DFT results

## cubic Rh3Te4 (Fd-3m, #227)
DFT (r2SCAN) results
formation energy: -0.41 eV per atom

## MnCo (Cm)
DFT (r2SCAN) results
formation energy: -0.09 eV per atom

## HfNb (P21/m)
DFT (r2SCAN) results
field gradient Vzz (Hf): -3.84 ×10²¹ V/m²
field gradient's asymmetry (Hf): 0.07
quadrupole coupling size (Hf): 313 MHz
highest NQR line (Hf): 67.0 MHz
field gradient Vzz (Nb): -3.14 ×10²¹ V/m²
field gradient's asymmetry (Nb): 0.93

## trigonal Co(BrO4)2·6H2O (P-3m1, #164)
r²SCAN+rVV10 shifted to the HSE06 gap results
onset of direct absorption at 1 per μm: 5.32 eV
theoretical onset above band gap: 1.85 eV
onset of direct absorption at 10 per μm: 7.43 eV
direct absorption at 589 nm: 0.00 per μm
efficiency of an ideal solar cell 0.5 μm thick by direct absorption: 0.1 %

## orthorhombic Zn3Pt2 (Fdd2, #43)
DFT (r2SCAN) results
interband ε2 (0.5 eV): 60
interband ε2 (0.75 eV): 39
interband ε2 (1 eV): 34
interband ε2 (1.25 eV): 24
interband ε2 (1.5 eV): 18
interband ε2 (2 eV): 15

## CoRh3Ir4 (C2/m)
DFT (r2SCAN) results
field gradient Vzz (Co): -4.39 ×10²¹ V/m²
field gradient's asymmetry (Co): 0.50
quadrupole coupling size (Co): 44.6 MHz
highest NQR line (Co): 9.30 MHz

## trigonal SnCrLaO6 (P-31c, #163)
hybrid DFT (HSE06) results
theoretical least direct gap: 2.07 eV
theoretical band gap with spin-orbit coupling: 2.04 eV

## triclinic Ag2Rb3HP4O14 (P-1, #2)
DFT (r2SCAN) results
electrons per atom (filled shells, P 3p): 1.1
band centre from the valence band top (filled shells, P 3p): -5.66 eV
electrons per atom (filled shells, O 2p): 5.0
band centre from the valence band top (filled shells, O 2p): -3.34 eV